DFT-HSE06 run on GaAl₇N₈ (space group Cm, #8), Fe interstitial defect (Feᵢ), an ordered alloy (remark: a lower state may be missing; less sure for a partly filled d or f shell; the host's gap may be too narrow; this method missed its lab check) finished: (2+/+) defect level above the top of the valence band = 1.95 eV, (2+/+) defect level below the bottom of the conduction band = 3.27 eV, (+/0) defect level above the top of the valence band = 3.99 eV, (+/0) defect level below the bottom of the conduction band = 1.24 eV
G₀W₀@r2SCAN + r2SCAN relaxation energies run on CaF2 (space group Fm-3m), Ge on Ca's site (remark: an unsure finite-size correction; a charge may not be stable; the host's gap may be too narrow; not converged with the cell's size; not checked against measurements) finished: (2−/3−) defect level above the top of the valence band = 9.80 eV
DD-r2SCAN run on wurtzite GaN (space group P63mc), interstitial F, net spin 0 μB at charge +1 and 1 μB at charge 0 (remark: one charge is never the lowest (negative U)) finished: (+/0) defect level above the top of the valence band = 0.77 eV, (+/0) defect level below the bottom of the conduction band = 2.92 eV
r2SCAN+rVV10 with HSE06 band edges + a hydrogenic model with r2SCAN's band mass run on 2H-molybdenum diselenide, Nb incorporated on the Mo sublattice (NbMo) (remark: less sure for a partly filled d or f shell; this method missed its lab check) finished: (0/−) defect level above the top of the valence band = 0.08 eV, (0/−) defect level below the bottom of the conduction band = 1.31 eV
r2SCAN+rVV10 with spin–orbit coupling run on single oxygen atom adsorbed on a suspended InSe monolayer (remark: the same atoms are lower as another defect; such values missed their lab check) finished: (2+/+) defect level above the top of the valence band = -1.06 eV, (2+/+) defect level below the bottom of the conduction band = 3.11 eV, vacuum-aligned ε(+2/+1) = -7.30 eV, (+/0) defect level above the top of the valence band = -0.29 eV, (+/0) defect level below the bottom of the conduction band = 2.34 eV, vacuum-aligned ε(+1/0) = -6.54 eV
G₀W₀@r2SCAN + r2SCAN relaxation energies run on β-Si3N4 (space group P63/m), Gd on Si's site (remark: the host's gap may be too narrow; not converged with the cell's size; not checked against measurements; 4f levels left out) finished: (0/−) defect level above the top of the valence band = 1.27 eV
DD-RSH-CAM run on polar orthorhombic hafnia (space group Pca2₁, #29), Mo interstitial defect (Moᵢ) (remark: a lower state may be missing; less sure for a partly filled d or f shell; this method missed its lab check) finished: (5+/4+) defect level above the top of the valence band = 1.95 eV, (5+/4+) defect level below the bottom of the conduction band = 5.16 eV, (4+/3+) defect level above the top of the valence band = 2.47 eV, (4+/3+) defect level below the bottom of the conduction band = 4.64 eV, (3+/2+) defect level above the top of the valence band = 3.73 eV, (3+/2+) defect level below the bottom of the conduction band = 3.37 eV
DD-r2SCAN run on 4H-silicon carbide (space group P6₃mc, #186), O–N defect pair (Oᵢ–Nᵢ), in its lowest form at each charge (remark: not checked against measurements) finished: (2+/+) defect level above the top of the valence band = 0.56 eV, pressure coefficient of the (+2/+1) transition level relative to the valence band maximum = 3 meV/GPa, pressure coefficient of the (+2/+1) transition level relative to the conduction band, as depth below the CBM = 0 meV/GPa
DD-r2SCAN run on Si (silicon), C–As defect pair (Cᵢ–As_Si), net spin 0 μB at charge +1 and 1 μB at charge 0, in a metastable form at charge 0 finished: (+/0) defect level above the top of the valence band = 0.68 eV, (+/0) defect level below the bottom of the conduction band = 0.47 eV
r2SCAN with HSE06 band edges run on polar orthorhombic zirconium dioxide, Mn incorporated on the Zr sublattice (MnZr) (remark: less sure for a partly filled d or f shell; the host's gap may be too narrow; this method missed its lab check) finished: (0/−) defect level above the top of the valence band = 2.29 eV, (0/−) defect level below the bottom of the conduction band = 3.20 eV, (−/2−) defect level above the top of the valence band = 2.99 eV, (−/2−) defect level below the bottom of the conduction band = 2.51 eV
DD-RSH-CAM + a hydrogenic model with r2SCAN's band mass run on Ge (germanium), Na interstitial defect (Naᵢ) (remark: an unsure finite-size correction; a lower state may be missing; spin-orbit coupling matters here, and is left out; too shallow, from the light mass at Γ; this method missed its lab check) finished: (+/0) defect level above the top of the valence band = 0.71 eV, (+/0) defect level below the bottom of the conduction band = 0.00 eV
r2SCAN with HSE06 band edges + a polaron self-interaction correction run on YAl3N4 (space group Cm), La on Y's site, an ordered alloy (remark: less sure for a partly filled d or f shell; the host's gap may be too narrow) finished: (+/0) defect level above the top of the valence band = 0.63 eV, (+/0) defect level below the bottom of the conduction band = 3.08 eV
dielectric-dependent range-separated hybrid r2SCAN run on Ir on Mo's site in free-standing monolayer 2H-MoTe2 (remark: such values missed their lab check) finished: (+/0) defect level above the top of the valence band = 0.66 eV, (+/0) defect level below the bottom of the conduction band = 1.24 eV, vacuum-aligned ε(+1/0) = -4.74 eV, (0/−) defect level above the top of the valence band = 1.42 eV, (0/−) defect level below the bottom of the conduction band = 0.48 eV, vacuum-aligned ε(0/-1) = -3.98 eV
G₀W₀@r2SCAN + r2SCAN+rVV10 relaxation energies run on 3R-molybdenum disulphide (space group R3m, #160), F incorporated on the S sublattice (FS), on the 3a site with 3 Mo neighbours at a mean 2.40 Å (remark: a charge may not be stable; not converged with the cell's size; not checked against measurements) finished: (0/−) defect level above the top of the valence band = 1.23 eV
DFT-HSE06 run on a vacancy of S beside a vacancy of S in the same plane in free-standing monolayer 2H-WS2 (remark: such values missed their lab check) finished: (0/−) defect level above the top of the valence band = 1.87 eV, (0/−) defect level below the bottom of the conduction band = 0.49 eV, vacuum-aligned ε(0/-1) = -4.24 eV
r2SCAN with HSE06 band edges run on cubic yttria, Sn incorporated on the Y sublattice (SnY), on the 8a site with 6 O neighbours at a mean 2.28 Å (remark: the carriers may be the host's own; a charge may not be stable; the host's gap may be too narrow; this method missed its lab check) finished: (−/2−) defect level above the top of the valence band = 5.35 eV, (−/2−) defect level below the bottom of the conduction band = 0.30 eV